[r²SCAN] Sm2HfN3 in C2/m, no. 12: density = 10.10 g/cm³, energy above competing phases = 9 meV/atom, states at Fermi level = 0.18 per eV per atom
[r²SCAN] W2Cr3Ga in P-3m1, (10-13) surface: work function = 4.28 eV
[r²SCAN+U, scaled to measurement] LiMgZn2GaO5 in P21, no. 4, ion: Mn2+, site: Mg: energy of Mn²⁺'s emission from r2SCAN+U = 2.41 eV
[RPBE] (110) cubic copper(I) arsenide surface (remark: on (110), next to As and Cu): barrier to splitting adsorbed O2 in RPBE = 0.54 eV, transition-state energy for splitting O2 in RPBE = -0.20 eV, energy of O2's fragments side by side in RPBE = -2.10 eV
[HSE06] RaAg2GeSe4 in I-42m, no. 121: calculated least direct gap = 1.60 eV
[r²SCANh] BaAg7FeV7F48 in C2/m, no. 12: calculated band gap = 1.07 eV
[r²SCAN] Ho2W3O12 in R-3c, no. 167: shear modulus = 16 GPa, Young's modulus = 43 GPa
[r²SCAN] MgPt3ZnB in P213, no. 198: energy of formation = -0.56 eV per atom
[r²SCAN] Hf2ZrTa2Fe2Os5Ir3Al5 in C2, (21-1) surface, no spin (remark: may be polar): surface energy = 3.01 J/m²
[r²SCAN+D4] ordered W0.75Mo0.25ZnAl2 in P21/m, no. 11: net moment = 0.00 μB per atom
[r²SCAN+rVV10] Rb2Hg2PdI8 in C2/m, no. 12: volume = 38.7 Å³ per atom
[r²SCAN+rVV10] (001) Na3CuSc2In2S8 surface in P2/m, no. 10: surface energy = 0.57 J/m²
[r²SCAN+rVV10] (010) AlSI surface in Pca21, no. 29: surface energy = 0.10 J/m²
[HSE06] CaCr6Te13O36 in P3, no. 143: calculated band gap with spin-orbit coupling = 3.78 eV
[r²SCAN] Nb2Ni5Pd in P21/m, (001) surface, no spin: work function = 4.86 eV
[r²SCAN] Hf2Ti6N8Te in I4/mmm, no. 139: volume = 11.5 Å³ per atom
[RPBE] TiNbN2 in C2/m, (101) surface: adsorption energy of H by RPBE = -0.07 eV
[r²SCANh] Ag15InAl16Se24S8 in P1, no. 1: energy of formation = -0.81 eV per atom
[HSE06] Ca4Al2Sb2Te3 in R-3m, no. 166: calculated least direct gap = 1.54 eV, calculated band gap with spin-orbit coupling = 0.90 eV
[r²SCAN] PtBiSb in P213, no. 198: density = 11.94 g/cm³, energy above competing phases = 12 meV/atom, cohesive energy = 3.89 eV/atom, states at Fermi level = 0.18 per eV per atom
[r²SCAN] TaSbO4F2 in C2, no. 5: energy of formation = -2.52 eV per atom
[r²SCAN+rVV10] (110) Nb3W2Si3C surface in P4/mmm, no. 123: work function = 4.27 eV
[r²SCAN] (10-16) Hf2BN surface in P-6m2, no. 187: surface energy = 2.34 J/m²
[DD-RSH-CAM with spin-orbit coupling] Cu3PSe3S in Pmn21: calculated band gap = 1.53 eV
[PBEsol] Zr5N6 in R-3m, no. 166: density = 6.28 g/cm³, energy above competing phases = 127 meV/atom, states at Fermi level = 0.20 per eV per atom
[r²SCAN] Ta13O33 in C2/m, no. 12: shear modulus = 69 GPa, Young's modulus = 184 GPa
[r²SCAN] Be3Ta2N4 in P63/mmc: bulk modulus = 290 GPa
[r²SCAN+rVV10] La6RuI10 in P-1, no. 2: energy of formation = -1.51 eV per atom
[r²SCANh] Cu15B16Se31(OH) in P1, no. 1: calculated band gap = 1.78 eV
[r²SCAN] (0001) MoRu2 surface in P63/mmc, no. 194, slab: large: adsorption energy of N by r2SCAN = -1.15 eV, adsorption energy of O by r2SCAN = -0.63 eV, adsorption energy of N less that of O by r2SCAN = -0.52 eV
[r²SCAN] SrCaO(O2) in P4/nmm, no. 129: volume = 14.0 Å³ per atom
[r²SCAN] (0001) Zr4N5 surface in R-3m, no. 166: work function = 5.26 eV